With GGA-PBE, we obtain for PdPt3Ge2Si2 (space group Pm, no. 6) (remark: doubtful: it includes the strain energy of another functional's geometry) an E_mix (ref. Pt2GeSi and Pd2GeSi, both Pmn21) of -12.49 meV atom⁻¹.